At the DFT (PBEsol) level, a 2D form of SrSn3O4 shows a mean nearest-neighbour distance of 2.171 Å, a geometric thickness (center to center of the outermost atoms) of 2.249 Å, an a-axis lattice constant of 4.259 Å, a b of 7.087 Å and a mean bond length between the Sr site and its 4 nearest neighbours of 2.354 Å.
At the DFT (PBEsol) level, Nb2CN (R-3m) (+1% biaxial strain in the (10-10) plane, other dimensions held) shows a mean nearest-neighbour distance of 2.194 Å, a minimum first-shell coordination distance d_min of C of 2.168 Å and a maximum distance from C to its first-shell neighbors of 2.175 Å.
At the DFT (PBE) level, monoclinic Fe2CoPdNi4 (C2/m) (+1.5% [010] uniaxial strain, lateral dimensions fixed) shows a mean nearest-neighbour distance of 2.553 Å, a minimum first-shell coordination distance d_min of Pd of 2.553 Å and a maximum distance from Pd to its first-shell neighbors of 2.585 Å.
At the DFT (PBEsol) level, a 2D form of W2MoS4Se2 (-1.5% equibiaxial in-plane strain) shows a mean nearest-neighbour distance of 2.413 Å, a geometric thickness (center to center of the outermost atoms) of 3.334 Å, a minimum first-shell coordination distance d_min of W of 2.382 Å and a maximum distance from W to its first-shell neighbors of 2.511 Å.
At the r2SCAN meta-GGA level, Ga3As2Sb (I-4m2) (on the lattice of In3As2Sb) shows a mean nearest-neighbour distance of 2.693 Å and a mean bond length between the Ga site and its 4 nearest neighbours of 2.713 Å.
At the DFT (PBE) level, rhombohedral GaScO3 (R-3) (same cell size and shape as GaAlO3) shows a mean nearest-neighbour distance of 1.887 Å and a mean bond length between the Sc site and its 6 nearest neighbours of 2.037 Å.
According to DFT (PBEsol), a 2D form of WReSSe3 (+1.5% equibiaxial in-plane strain) has a mean nearest-neighbour distance of 2.443 Å, a geometric thickness (center to center of the outermost atoms) of 3.392 Å, a minimum first-shell coordination distance d_min of Re of 2.358 Å and a maximum distance from Re to its first-shell neighbors of 2.531 Å.
According to r2SCAN meta-GGA, AgAlTe2 (I-42d) (on the lattice of AgGaTe2) has a mean nearest-neighbour distance of 2.674 Å and a mean bond length between the Al site and its 4 nearest neighbours of 2.634 Å.
At the DFT (PBEsol) level, a 2D form of BiSbTe3 (+1.5% equibiaxial in-plane strain) shows a mean nearest-neighbour distance of 3.047 Å, a geometric thickness (center to center of the outermost atoms) of 7.308 Å, a minimum first-shell coordination distance d_min of Te of 2.997 Å and a maximum distance from Te to its first-shell neighbors of 3.229 Å.
At the DFT (PBEsol) level, hexagonal CuGaO2 (P63/mmc) (same cell size and shape as CuInO2) shows a mean nearest-neighbour distance of 1.959 Å and a mean bond length between the Ga site and its 6 nearest neighbours of 2.147 Å.
At the r2SCAN meta-GGA level, HfZr2TiO8 (P2) (+2.25% shear strain between [010] and [001]) shows a mean nearest-neighbour distance of 2.004 Å, a minimum first-shell coordination distance d_min of Hf of 2.016 Å and a maximum distance from Hf to its first-shell neighbors of 2.152 Å.
According to DFT (PBEsol), RuNi2Ga (Fm-3m) has a mean nearest-neighbour distance of 2.501 Å, an a-axis lattice constant of 5.776 Å and a mean bond length between the Ga site and its 8 nearest neighbours of 2.501 Å.
According to PBE+D3(BJ), Ga2SeS (P-6m2) (-1.5% biaxial strain in the (0001) plane, other dimensions held) has a mean nearest-neighbour distance of 2.392 Å, a minimum first-shell coordination distance d_min of S of 2.351 Å and a maximum distance from S to its first-shell neighbors of 2.351 Å.
According to DFT (PBE), La2YLuO6 (P3m1) (+1.5% uniaxial strain along [11-20], other dimensions held) has a mean nearest-neighbour distance of 2.341 Å, a minimum first-shell coordination distance d_min of La of 2.315 Å and a maximum distance from La to its first-shell neighbors of 2.755 Å.
At the DFT (PBE) level, orthorhombic Ni2GeSi (Pmm2) (+2% [100] uniaxial strain, lateral dimensions fixed) shows a mean nearest-neighbour distance of 2.369 Å, a minimum first-shell coordination distance d_min of Si of 2.339 Å and a maximum distance from Si to its first-shell neighbors of 2.794 Å.
According to r2SCAN meta-GGA, cubic double perovskite Rb2AgSbBr6 (same cell size and shape as K2AgSbBr6) has a mean nearest-neighbour distance of 3.011 Å and a mean bond length between the Rb site and its 12 nearest neighbours of 3.935 Å.